Simulation summary

LDA gives an α-In2Se3-type monolayer of Al2SeTe2 (Se-Al-Te-Al-Te from the bottom) (the polar form is the one with its fourfold metal below, in a form with sixfold metals and the middle anion off-centre, on its own relaxed lattice) (remark: not checked against measurements; rough, as the gap is nearly or fully closed; the gap closes away from the polar form, so it's sensitive to the k-mesh) a ΔE relative to the polar phase of -26.75 meV per 5-atom cell.
binary-encounter-Bethe (BEB) theory on Hartree-Fock orbitals with an ωB97M-V threshold predicts that gaseous CHI3 (name: triiodomethane) (remark: this method missed its lab check) has a σ_max (total electron-impact ionization) of 17.5 Å².
r²SCAN gives a Zn atom (bonded to 4 O; 3.30 Å from the defect) at an O vacancy with one H 3.4 Å away (charge +1; as H on metal; the missing O was bonded to 2 Ga and 1 Zn; the metals nearest to the vacant site are Ga at 1.7 Å, Ga at 2.0 Å, Zn at 2.1 Å, Ga at 3.3 Å and Zn at 3.4 Å) in amorphous Ga-Zn oxide (Ga:Zn = 2:1) (remark: not checked against measurements; a learned potential made the glass; without the cell's charged background, about 0.2 eV higher per unit of positive charge; with the core hole its sign may differ) an initial-state chemical shift of the Zn 1s binding energy from its mean in the defect-free film of -0.41 eV and a change in the atom's initial-state Zn 1s binding energy on introducing the defect of -0.16 eV.
HSE06 on r2SCAN geometries gives a Zn atom (bonded to 5 O and 1 H; to 5 O without the defect; 2.12 Å from the defect) at an O vacancy with one H 2.1 Å away (charge -1; as H on metal; the missing O was bonded to 2 Ga and 1 Zn; the metals nearest to the vacant site are Ga at 1.6 Å, Zn at 1.9 Å, Ga at 1.9 Å, Ga at 2.7 Å and Zn at 3.4 Å) in amorphous In-Ga-Zn-O (In:Ga:Zn = 2:1:1) (remark: such values missed their lab check; a learned potential made the glass; it may ionize in a larger cell; metals trap two of the electrons, and in HSE06 such forms are almost never as stable as charge +1) a zinc-67 quadrupolar coupling C_Q of 14.4 MHz.
r2SCAN-D4//ωB97X-D3(BJ) predicts that the gas-phase oxygen transfer Pt(CH3)2(CO) + N2O → PtO(CH3)2(CO) + N2 (remark: the same calculation in ωB97M-V missed its lab check on activation energies; a lower saddle may exist; a far lower saddle may exist) has a Δ‡H at 298 K (singlet PES, referenced to separated reactants) of 121.0 kJ/mol.
optB86b-vdW on r2SCAN geometries predicts that Y diffusion by exchange with a vacancy in tungsten disilicide (WSi2) (I4/mmm) (W-site species + V_W pair, chemical-potential range cut off by elemental precipitation or spontaneous vacancies, stability against other compounds not imposed) (remark: the same calculation in r2SCAN missed its lab check; may not be converged with the cell's size; an upper bound; diffusion in real samples may be far faster) has an activation energy for diffusion including vacancy formation in the tungsten-rich limit of 8.44 eV and an activation energy for diffusion including vacancy formation in the silicon-rich limit of 7.52 eV.
r2SCAN + dilute-defect thermodynamics with r2SCAN vibrations predicts that a Mo interstitial (Mo_i) in molybdenum disilicide (MoSi2) (I4/mmm) (most stable open-site configuration found, dumbbells excluded) (remark: not checked against measurements; may not be converged with the cell's size) has a log10 ceq (per lattice site) at 400 °C, stoichiometric composition of -70.4, a base-10 logarithm of the equilibrium number of defects per lattice site at 400 °C in off-stoichiometric material with 0.2 at.% excess molybdenum of -48.7 and a base-10 logarithm of the equilibrium number of defects per lattice site at 400 °C in off-stoichiometric material with 0.2 at.% excess silicon of -85.1.
r2SCAN+rVV10 gives the etch step (*Si)2(*SiH)SiBr + Br2(g) → (*Si)2SiBr2 + *SiHBr (Br2 breaking the Si-Si dimer bond) on hydrogen-passivated Si(100)-2×1 surface with one hydrogen atom on each dimer atom (periodic slab with a lateral area of 1.18 nm²) (remark: the molecule's second half may instead land elsewhere or escape) a change in zero-point energy from the separated reactants to the product of 0.04 eV.